First-principles data

formula & case & functional & Nα − Nβ at R = 1.4 Å & Nα − Nβ at R = 1.5 Å & Nα − Nβ at R = 1.6 Å & Nα − Nβ at R = 1.8 Å & Nα − Nβ at R = 2 Å & Nα − Nβ at R = 2.2 Å \\
\hline
an isolated pair of neutral Li and Xe atoms & lowest electronic state found, spin-unrestricted & scalar-relativistic r2SCAN & 1 & 1 & 1 & 1 & 1 & 1 \\